Computed values

1. amorphous In-Ga-Zn-O (In:Ga:Zn = 4:2:3), O atom (bonded to 2 In and 1 Ga; 2.62 Å from the defect) at an O vacancy holding two H (charge +2; as one H on metal and a hydroxyl; the missing O was bonded to 3 In; nearest metals In at 2.1 Å, In at 2.5 Å, Zn at 2.8 Å, In at 2.9 Å and Zn at 3.4 Å): r²SCAN (remark: not checked against measurements; a learned potential made the glass; without the cell's charged background, about 0.2 eV higher per unit of positive charge; with the core hole its sign may differ) initial-state O 1s binding-energy shift (relative to its element's mean in the defect-free film) -0.48 eV, initial-state O 1s binding-energy shift (relative to the same atom without the defect) 0.01 eV
2. Cr + Sn system (two neutral atoms in free space), lowest state found, E(AB) − E(A) − E(B): scalar-relativistic CCSD(T) (remark: not checked against measurements) interaction energy (0.3 Å apart) 7756.7 eV, interaction energy (0.35 Å apart) 5225.5 eV, interaction energy (0.4 Å apart) 3656.3 eV, interaction energy (0.45 Å apart) 2647.7 eV, interaction energy (0.5 Å apart) 1957.6 eV, interaction energy (0.6 Å apart) 1061.5 eV
3. [PtCl2(OH)2(H2O)2] (solvent: water), six-coordinate octahedral, total spin 0: B3LYP-D4/C-PCM with no outer waters O-H bond length of the most positive H 0.977 Å, zero-point energy 212.0 kJ/mol, coordination number of Pt 6
4. interstitial H near the interface of amorphous SiO2 on amorphous InGaZnO4, 1.5 Å into the amorphous SiO2 from interface 1, bonded to 1 O at charge +1, bonded to 1 In + 1 Zn at charge -1: HSE (remark: one site in one model; one charge is only metastable; not converged with the cell's size; its depth differs with its charge; this method missed its lab check) transition level above valence band of amorphous InGaZnO4 (+1/-1) 4.28 eV, transition level below conduction band of amorphous InGaZnO4 (+1/-1) -1.66 eV, transition level above valence band of amorphous SiO2 (+1/-1) 4.76 eV, transition level below conduction band of amorphous SiO2 (+1/-1) 2.71 eV
5. amorphous Ga-Zn mixed oxide with a molar Ga-to-Zn ratio of 1:2, O atom (bonded to 1 Ga and 2 Zn; 2.94 Å from the defect) at an O vacancy (charge 0; the missing O was bonded to 1 Ga and 2 Zn; nearest metals Zn at 1.4 Å, Ga at 1.5 Å, Zn at 2.2 Å, Ga at 3.2 Å and Ga at 3.5 Å): HSE06 on r²SCAN geometries (remark: such values missed their lab check; a learned potential made the glass; the sign means little, as η is near 1) quadrupole coupling C_Q of ¹⁷O -4.14 MHz
6. pyrrole adsorbed on amorphous SiO2 with 4.1 F per nm², molecular adsorption, coverage 0.69 nm⁻²: r²SCAN+rVV10 (remark: one small patch, and a learned potential made the glass; the surface is metastable, as it has a lower form) shortest nonbonded distance from adsorbate H to surface F 2.38 Å
7. gas-phase DEA reaction SnH3I + e⁻ → SnH2I⁻ + H: r²SCAN-D4//ωB97X-D3(BJ) (remark: not checked against measurements) thermochemical threshold energy at 0 K 0.35 eV
8. clean α-Al2O3(0001) surface, surface O atom (bonded to 3 Al, and to Mo of the adsorbate; 0.2 Å below the adsorbate-free surface's top heavy atom) beside the adsorbed product of the step MoF6 → MoF5* + F*, coverage = 0.73/nm2: PBEsol ΔSCF on r²SCAN+rVV10 geometries (remark: its lab check passed, but had no case like this; the product may have lower forms; less sure, as electrons probably drifted into a level that the hole pulls down) core-level O 1s binding energy (from the vacuum level of the adsorbate-free surface, calibrated to one measured line) 536.83 eV, core-level O 1s binding-energy shift (relative to the substrate's own line) 1.36 eV
9. gaseous BBr3(SMe2), name: tribromo(dimethyl sulfide)boron: ωB97M-V//ωB97X-D3(BJ) (remark: not checked against measurements; DFT may falsely share the charge between the ion's pieces) adiabatic ionization energy (the cation is in loosely held pieces) 8.94 eV
10. the aqueous cleavage of the Si-N bond of Si(NH2)2F-NHSiH3 (a cluster model of silicon nitride) by F⁻, 1 further explicit water, etchant at 1 mol/L, associative path: LC-ωPBE-D3(BJ)/SMD//B3LYP-D4 (remark: this method missed its lab check; with so few waters the separated reactants lie too high, so the etchant seems too reactive; ωB97M-V's Si-N barriers are far below those from measured etch rates) Gibbs energy barrier at 25 °C (largest rise from the reactants or any minimum reached first) 91.9 kJ/mol, log10 of the Eyring rate per bond in s⁻¹ (25 °C, 1 mol/L of etchant) -3.3
11. clean NiSi(010) (Pnma setting, b the shortest axis), surface Si atom (bonded to 4 Ni and Si, and to Zn of the adsorbate; 0.2 Å above the adsorbate-free surface's top heavy atom; one of 2 alike) beside reacted ZnEt2 (split into C2H5Zn (on Ni and Si) and C2H5 (on Si)), coverage = 0.44/nm2: r²SCAN on r²SCAN+rVV10 geometries (remark: the thin slab distorts; the surface is metastable, as it has a lower form; other products may be lower) Bader charge of Si (ground state) 0.12 e, Bader charge of Si (with the core hole, counting its charge) -0.60 e, range of the initial-state Si 2p3/2 shifts over the like atoms (highest less lowest) 0.09 eV
12. bare Si0.5Ge0.5(100), with buckled dimers (p(2×2)), reaction SiH4 → SiH3* + H*, 1.22 nm² cell, gas at 10 Pa: transition-state theory on optB88-vdW//r²SCAN+rVV10 (remark: r2SCAN+rVV10 missed its lab check on sticking probabilities; a lower path may exist; one random arrangement of the alloy) log10 of the net rate per site in s⁻¹, ignoring competing reactions (150 °C) -0.5, log10 of the net rate per site in s⁻¹, ignoring competing reactions (250 °C) -0.1, log10 of the net rate per site in s⁻¹, ignoring competing reactions (350 °C) 0.2, log10 of the net rate per site in s⁻¹, ignoring competing reactions (450 °C) 0.0
13. gaseous SbCl2(NCO), name: dichloro(isocyanato)antimony: ωB97X-D3(BJ) Sb-Cl distance (center to ligand) 2.326 Å, Sb-N distance 2.005 Å, Cl-Sb-Cl angle 96 degrees, Cl-Sb-N angle 97 degrees
14. gas-phase dissociation GeMeBr2 → GeMeBr + Br: PBE0-D3(BJ)//ωB97X-D3(BJ) (remark: not checked against measurements) bond dissociation energy at 0 K 2.20 eV
15. the reaction H2O* + Cl* → HCl* + OH* on Al/Ni-terminated NiAl(110): r²SCAN+rVV10//rev-vdW-DF2 (remark: the same calculation in rev-vdW-DF2 missed its lab check; a lower minimum lies just before the saddle) activation barrier from the separately adsorbed reactants 0.94 eV
16. amorphous Si3N4 with 4.3×10¹⁴ cm⁻² NH2 and 4.3×10¹⁴ cm⁻² NH, tricarbonyl(1,3-cyclohexadiene)ruthenium adsorbed on a full inhibitor layer of acetylacetone (enol) (bound by Hacac + NH2* → C5H7O2* + NH3; 3.4 per nm²), less one molecule per cell,, surface cell area 1.16 nm²: transition-state theory on ωB97M-V//r²SCAN+rVV10 (remark: not checked against measurements; one patch of a glass that a learned potential made; the slab has a lower form; with estimated vibrations) Arrhenius activation energy of molecular desorption (250 °C) 0.75 eV, log10 of the rate constant of molecular desorption in s⁻¹ (150 °C) 9.1, log10 of the rate constant of molecular desorption in s⁻¹ (250 °C) 10.8, log10 of the rate constant of molecular desorption in s⁻¹ (350 °C) 12.0
17. cleavage of the Ge–H bond in the germanium cluster model GeH(GeH3)2–H by HF in aqueous solution, with 6 extra water molecules treated explicitly, 1 mol L⁻¹ etchant, direct pathway involving no adduct: ωB97M-V/SMD//B3LYP-D4 (remark: this method missed its lab check) electronic energy of the reactant complex relative to the separated reactants -25.7 kJ/mol, electronic energy of the transition state relative to the separated reactants (Ge-F forms, Ge-H breaks and H transfer) 83.1 kJ/mol, electronic energy of the product complex relative to the separated reactants -19.6 kJ/mol
18. WSi2 (space group I4/mmm, no. 139), freestanding 2.27 nm (110) film, d = 10 ML, current parallel to [1-10], T = 300 K: PBEsol + non-self-consistent spin-orbit coupling on rescaled r²SCAN geometries (remark: not checked against measurements) ballistic conductance per width (Fermi level shifted by -0.2 eV) 8.78 G₀/nm, ballistic conductance per width (Fermi level shifted by -0.1 eV) 7.74 G₀/nm, ballistic conductance per width (Fermi level shifted by +0.1 eV) 9.66 G₀/nm, ballistic conductance per width (Fermi level shifted by +0.2 eV) 9.58 G₀/nm
19. Pd at the Σ11 (113)[1-10] symmetric tilt grain boundary of fcc Cu, Cu-site substitution, d = 1.2 Å from the GB plane, GB area per solute 0.85 nm²: r²SCAN (remark: this method missed its lab check) segregation energy from a substitutional site in bulk Cu (negative if bound) -0.02 eV
20. hydroxylated wurtzite ZnO(0001), with 5.6 bridging OH per nm², surface Zn atom (bonded to 5 O; 1.2 Å below the adsorbate-free surface's top heavy atom; one of 2 alike) beside reacted H2S (split into SH (on Zn) and H (on O)), coverage 0.92 per nm²: HSE06 ΔSCF on r²SCAN+rVV10 geometries (remark: its lab check passed, but had no case like this; the slab has an unscreened polarization field; the slab's own field lowers the top's lines by roughly 0.2 eV against the substrate's; its calibration, in a metal, may not carry over; other products may be lower) core-level Zn 2p3/2 binding energy (from the vacuum level of the adsorbate-free surface, calibrated to one measured line) 1024.33 eV
21. bixbyite In2O3, N(O) center, charge -1, atom: O with 4 In at 2.14 to 2.30 Å, 2.9 Å from the defect: PBEsol ΔSCF on r²SCAN geometries (remark: such values missed their lab check) core-level O 1s binding-energy shift (relative to the perfect crystal) -0.61 eV
22. single Co atom on freestanding pristine monolayer TiS2 in the 1T phase: RPBE on r²SCAN+rVV10 geometries (remark: not checked against measurements) barrier to pass through the sheet from where it lands 1.83 eV
23. amorphous In-Ga-Zn oxide (In:Ga:Zn = 1:2:1), Ga atom (with a share of the trapped electrons; neighbours O at 1.84, 1.86 and 1.89 Å; nearest metal In at 2.67 Å; 4.7 Å from the defect) at interstitial H (charge -1; as a hydroxyl; nearest metals Ga at 2.4 Å, In at 2.5 Å, Ga at 3.0 Å, In at 3.3 Å and Ga at 3.3 Å): r²SCAN (remark: such values missed their lab check; a learned potential made the glass; metals trap two of the electrons, and in HSE06 such forms are almost never as stable as charge +1; includes a lasting rearrangement of the glass) quadrupole coupling C_Q of ⁷¹Ga -8.0 MHz, field-gradient asymmetry η 0.60
24. O replacing N in the TiN(001) / a-Al2O3 / TiN(001) stack, located in the electrode at a distance of 4.2 Å from interface #1, CN = 6 (Ti), areal concentration 8.6×10¹³ cm⁻²: GGA-PBEsol (remark: one site in one model; not checked against measurements) formation energy at the electrode's Fermi level (against O2 molecules and N2 molecules) -1.59 eV
25. gas-phase oxygen transfer Ru(tmm)(CO)2 + N2O → RuO(tmm)(CO)2 + N2, tmm: trimethylenemethane: transition-state theory with Eckart tunneling on ωB97M-V//ωB97X-D3(BJ) (remark: this method missed its lab check on rates; needs a change of spin, so may be far slower) log10 of the rate constant in cm³ molecule⁻¹ s⁻¹ (100 °C, singlet path, high-pressure limit) -29.2, log10 of the rate constant in cm³ molecule⁻¹ s⁻¹ (200 °C, singlet path, high-pressure limit) -25.7, log10 of the rate constant in cm³ molecule⁻¹ s⁻¹ (300 °C, singlet path, high-pressure limit) -23.4, log10 of the rate constant in cm³ molecule⁻¹ s⁻¹ (400 °C, singlet path, high-pressure limit) -21.8
26. the gas-phase ligand exchange In(CH3)3 + BH3 → InH(CH3)2 + BH2CH3: ωB97M-V//ωB97X-D3(BJ) (remark: not checked against measurements) reaction enthalpy at 298 K -37.7 kJ/mol, Gibbs energy of reaction at 100 °C and 1 bar -41.8 kJ/mol, Gibbs energy of reaction at 200 °C and 1 bar -43.4 kJ/mol, Gibbs energy of reaction at 300 °C and 1 bar -45.1 kJ/mol, Gibbs energy of reaction at 400 °C and 1 bar -46.9 kJ/mol
27. amorphous In-Ga-Zn-O (In:Ga:Zn = 1:1:4), In atom (neighbours O at 2.15, 2.18, 2.19, 2.26 and 2.43 Å; H at 1.77 Å; nearest metal Zn at 3.10 Å; 1.77 Å from the defect) at interstitial H (charge -1; as H on metal; nearest metals In at 1.8 Å, Ga at 2.4 Å, Zn at 2.6 Å, Zn at 2.7 Å and Ga at 3.3 Å): r²SCAN (remark: such values missed their lab check, which had only other elements; a learned potential made the glass; usually not the lowest form at this charge) quadrupole coupling C_Q of ¹¹⁵In -331 MHz, field-gradient asymmetry η 0.58
28. gas-phase reaction GaH2(NHMe) → GaH2 + NHMe: CCSD(T)//PBE0-D3(BJ) (remark: not checked against measurements) bond dissociation enthalpy at 298 K 371.3 kJ/mol
29. polar orthorhombic (Pca21) ZrO2 with Al on 3.12% of the cation sites, Gd on 3.12% of the cation sites and compensating vacancies on 1.56% of the O sites, stress-free, one quasi-random Zr30AlGdO63 cell: HSE (remark: not checked against measurements) lattice constant a 5.281 Å, lattice constant b 5.068 Å, lattice constant c 5.102 Å
30. gas-phase electron-impact dissociative ionization e + CHClBrI → CClBrI⁺ + H + 2e: r²SCAN-D4//ωB97X-D3(BJ) thermochemical threshold energy at 0 K 11.39 eV
31. Ga-doped wurtzite Al0.83Sc0.17N with Ga on 8.33% of cation sites, fully relaxed, single Al36Sc8Ga4N48 SQS: DFT-LDA (remark: the same calculation in r2SCAN+rVV10 missed its lab check) electromechanical coupling kt² 12.8 %
32. rock-salt MgO, Vac(O) center, net charge +2 e: r²SCAN (remark: such values missed their lab check, which had only other elements; the frozen core may make Mg's shifts 10 to 20% too large) initial-state Mg 2p binding-energy shift from the perfect crystal (mean over 6 atoms 2.3 Å from the defect's centre) 1.05 eV